{"formula": "LiGaSiO4", "sg": "#33", "xc": "r2SCAN", "largest Pockels coefficient [pm/V]": 0.37, "largest n3r [pm/V]": 1.61, "largest n3r over the permittivity along the field [pm/V]": 0.29}
{"formula": "Li4Ga3Si3O12Cl", "sg": "#218", "xc": "r2SCAN", "largest Pockels coefficient [pm/V]": 0.73, "largest n3r [pm/V]": 2.93, "largest n3r over the permittivity along the field [pm/V]": 0.54, "refractive index": 1.586}
{"formula": "Mg2InVO6", "sg": "#146", "xc": "r2SCAN", "largest Pockels coefficient [pm/V]": 13.4, "largest n3r [pm/V]": 145, "largest n3r over the permittivity along the field [pm/V]": 7.18}
{"formula": "half-Heusler VCoSn", "sg": "#216", "xc": "r2SCAN", "largest Pockels coefficient [pm/V]": 2.46, "largest n3r [pm/V]": 356, "largest n3r over the permittivity along the field [pm/V]": 8.03, "refractive index": 5.247}
{"formula": "Te2SeO7", "sg": "Pmn21", "xc": "r2SCAN and r2SCAN+rVV10", "largest Pockels coefficient [pm/V]": 6.57, "largest n3r [pm/V]": 52.9, "largest n3r over the permittivity along the field [pm/V]": 3.49}
{"formula": "LaZrF7", "sg": "P21", "xc": "r2SCAN", "largest Pockels coefficient [pm/V]": 0.51, "largest n3r [pm/V]": 1.68, "largest n3r over the permittivity along the field [pm/V]": 0.20}
{"formula": "BiO(NO3)", "sg": "Aem2", "xc": "r2SCAN and r2SCAN+rVV10", "largest Pockels coefficient [pm/V]": 15.5, "largest n3r [pm/V]": 131, "largest n3r over the permittivity along the field [pm/V]": 6.28}
{"formula": "BaSrZnAs2", "sg": "Cmc21", "xc": "r2SCAN and r2SCAN+rVV10", "largest Pockels coefficient [pm/V]": 1.16, "largest n3r [pm/V]": 34.2, "largest n3r over the permittivity along the field [pm/V]": 1.90}
{"formula": "MgHfWO6", "sg": "#102", "xc": "r2SCAN", "largest Pockels coefficient [pm/V]": 5.68, "largest n3r [pm/V]": 62.8, "largest n3r over the permittivity along the field [pm/V]": 2.29}
{"formula": "CdP2", "sg": "I4122", "xc": "r2SCAN", "largest Pockels coefficient [pm/V]": 0.00, "largest n3r [pm/V]": 0.08, "largest n3r over the permittivity along the field [pm/V]": 0.01}
{"formula": "Hf2TiPd4Sb4", "sg": "#121", "xc": "r2SCAN", "largest Pockels coefficient [pm/V]": 1.34, "largest n3r [pm/V]": 103, "largest n3r over the permittivity along the field [pm/V]": 4.84}
{"formula": "Na4SnO3", "sg": "#9", "xc": "r2SCAN", "largest Pockels coefficient [pm/V]": 4.39, "largest n3r [pm/V]": 27.6, "largest n3r over the permittivity along the field [pm/V]": 3.67}
{"formula": "Te2Se", "sg": "R3m", "xc": "r2SCAN and r2SCAN+rVV10", "largest Pockels coefficient [pm/V]": 10.5, "largest n3r [pm/V]": 1423, "largest n3r over the permittivity along the field [pm/V]": 33.9}
{"formula": "VIrSn", "sg": "#216", "xc": "r2SCAN", "largest Pockels coefficient [pm/V]": 2.21, "largest n3r [pm/V]": 319, "largest n3r over the permittivity along the field [pm/V]": 7.25, "refractive index": 5.248}
{"formula": "melilite-type Ba2MgGe2O7", "xc": "r2SCAN", "largest Pockels coefficient [pm/V]": 0.35, "largest n3r [pm/V]": 1.81, "largest n3r over the permittivity along the field [pm/V]": 0.20}
{"formula": "thallium arsenic selenide (Tl3AsSe3)", "sg": "#160", "xc": "r2SCAN and r2SCAN+rVV10", "largest Pockels coefficient [pm/V]": 7.12, "largest n3r [pm/V]": 237, "largest n3r over the permittivity along the field [pm/V]": 10.1}
{"formula": "niobium oxide tribromide (NbOBr3)", "sg": "#113", "xc": "r2SCAN and r2SCAN+rVV10", "largest Pockels coefficient [pm/V]": 0.72, "largest n3r [pm/V]": 7.21, "largest n3r over the permittivity along the field [pm/V]": 0.84}
{"formula": "ZnTiN2", "sg": "Pna21", "xc": "r2SCAN", "largest Pockels coefficient [pm/V]": 4.79, "largest n3r [pm/V]": 98.9, "largest n3r over the permittivity along the field [pm/V]": 5.95}
{"formula": "ordered Sn0.25Ge0.75Se", "sg": "#6", "xc": "r2SCAN and r2SCAN+rVV10", "largest Pockels coefficient [pm/V]": 4.31, "largest n3r [pm/V]": 208, "largest n3r over the permittivity along the field [pm/V]": 9.90}
{"formula": "ordered Ga0.2Al0.8Sb", "sg": "#44", "xc": "r2SCAN and r2SCAN+rVV10", "largest Pockels coefficient [pm/V]": 2.85, "largest n3r [pm/V]": 103, "largest n3r over the permittivity along the field [pm/V]": 8.44}
{"formula": "RhSi3P2", "sg": "P1", "xc": "r2SCAN", "largest Pockels coefficient [pm/V]": 2.79, "largest n3r [pm/V]": 210, "largest n3r over the permittivity along the field [pm/V]": 9.94}
{"formula": "CaGeN2", "sg": "#122", "xc": "r2SCAN", "largest Pockels coefficient [pm/V]": 3.21, "largest n3r [pm/V]": 39.1, "largest n3r over the permittivity along the field [pm/V]": 2.16}
{"formula": "AgCd2AlS4", "sg": "#121", "xc": "r2SCAN", "largest Pockels coefficient [pm/V]": 3.11, "largest n3r [pm/V]": 38.4, "largest n3r over the permittivity along the field [pm/V]": 4.49}
{"formula": "chalcopyrite cadmium silicon diarsenide", "sg": "#122", "xc": "r2SCAN", "largest Pockels coefficient [pm/V]": 4.28, "largest n3r [pm/V]": 165, "largest n3r over the permittivity along the field [pm/V]": 11.9}